Computed values

With r2SCAN, we obtain for N trapped at a vacancy of Ti in RuTi (space group Pm-3m) (remark: not checked against measurements) a log₁₀ cv for 50% N trapping at 100 °C (cv in vacancies per host atom) of -6.8, a log₁₀ cv for 50% N trapping at 400 °C (cv in vacancies per host atom) of -4.2 and a log₁₀ cv for 50% N trapping at 800 °C (cv in vacancies per host atom) of -3.0.